Simulation summary

Calculations on a thin film exposing the (001) face of AlN (aluminum nitride) (about 10 Å thick) with revPBE yield an ionisation energy of 4.63 eV. With PBEsol, we obtain for an iron-for-nickel substitution (Fe_Ni) (site 2 of 2) in Ni₃Al₅ intermetallic in C2/m (8.33% Fe) an a of 9.314 Å, a lattice constant b of 5.421 Å, a length of lattice vector c of 4.400 Å, an avg. dopant–NN distance (12 neighbors) of 2.637 Å and a ΔV/V (per-atom volumes) of 0.068 %. Calculations on a (100)-oriented ordered RuGe₀.₅Si₀.₅ surface in P2₁ (14.4 Å film) with r²SCAN yield a WF of 4.59 eV. Calculations on Br substituting for Se (site 1 of 3) in W2SSe3 in P3m1 (1 in 12) with HSE06 (remark: doubtful: the moment doesn't fit the electron count, so bands are partly filled on this k-mesh) yield a calculated largest eigenvalue gap in the neighborhood of the Fermi level of 0.811 eV, a calculated HOMO-LUMO gap of 0.000 eV, a net spin magnetic moment per cell of 0.500 μB and a maximum local spin moment of 0.087 μB.